Computed values

r2SCAN+rVV10 gives BiInSi2Te6 (R3) a net magnetic moment of 0.00 μB/atom.
DFT (r2SCAN) predicts that B<sub>2</sub>CPmPt<sub>2</sub> (#139) (remark: 4f moments left out) has a net magnetic moment of 0.00 μB/atom.
DFT (r2SCAN) predicts that Gd<sub>2</sub>GeO<sub>5</sub> (#14) (remark: the magnetic order is undecided) has a net magnetic moment of 0.00 μB/atom.
r2SCAN+U gives AgCaNiO<sub>6</sub>Re (#4) a net magnetic moment of 0.00 μB/atom.
r2SCAN+U gives Al<sub>3</sub>As<sub>3</sub>Mn<sub>4</sub>Se<sub>3</sub>Te (#31) a net magnetic moment of 0.00 μB/atom.
r2SCAN+rVV10 gives Sr16NiGa4Si27 (P-6m2) a net magnetic moment of 0.00 μB/atom.
DFT (r2SCAN) gives SrAg2GeS4 (I-42m) a net magnetic moment of 0.00 μB/atom.
DFT (r2SCAN) predicts that O<sub>9</sub>P<sub>2</sub>Sb<sub>2</sub>Tl<sub>2</sub> (#60) has a net magnetic moment of 0.00 μB/atom.
r2SCAN+rVV10 gives Ag<sub>2</sub>Sn<sub>2</sub>Te<sub>3</sub> (#14) a net magnetic moment of 0.00 μB/atom.
r2SCAN+rVV10 predicts that Bi<sub>4</sub>Sn<sub>7</sub>Te<sub>13</sub> (#2) has a net magnetic moment of 0.00 μB/atom.
DFT (r2SCAN) predicts that AcAg<sub>2</sub>Cd (#225) has a net magnetic moment of 0.00 μB/atom.
DFT (r2SCAN) predicts that Ag<sub>2</sub>CdGeS<sub>4</sub> (#31) has a net magnetic moment of 0.00 μB/atom.
r2SCAN+rVV10 gives Zn12GaAl3Sb8Te10 (P21) a net magnetic moment of 0.00 μB/atom.
vdW-DF3-opt2 gives Nd2Ge3Te5Se5 (Pmn21) (remark: 4f moments left out) a net magnetic moment of 0.00 μB/atom.
HSEsol gives Li2CaSi4S4 (P-3m1) a net magnetic moment of 0.00 μB/atom.
r2SCAN+rVV10 predicts that CsGeH<sub>3</sub> (#11) has a net magnetic moment of 0.00 μB/atom.
DFT (PBEsol) gives HfN<sub>5</sub>Sc<sub>3</sub>Ti (#160) a net magnetic moment of 0.00 μB/atom.
DFT (r2SCAN) gives TiTa7 (R-3m) (remark: the magnetic order is undecided) a net magnetic moment of 0.09 μB/atom.
hybrid DFT (HSE06) gives Au<sub>2</sub>SiTe<sub>4</sub>Zn (#82) a net magnetic moment of 0.00 μB/atom.
DFT (r2SCAN) gives GeHg<sub>2</sub>Te<sub>4</sub> (#82) a net magnetic moment of 0.00 μB/atom.
DFT (r2SCAN) gives Al<sub>2</sub>NiSc (#123) (remark: the magnetic order is undecided) a net magnetic moment of 0.10 μB/atom.
r2SCAN+rVV10 gives Ac<sub>5</sub>InTe<sub>4</sub> (#87) a net magnetic moment of 0.00 μB/atom.
hybrid DFT (HSE06) predicts that Ga<sub>3</sub>H<sub>2</sub>O<sub>7</sub>Sc<sub>2</sub> (#10) has a net magnetic moment of 0.00 μB/atom.
rev-vdW-DF2 gives BiC<sub>2</sub>H<sub>2</sub>TeCl (#143) a net magnetic moment of 0.00 μB/atom.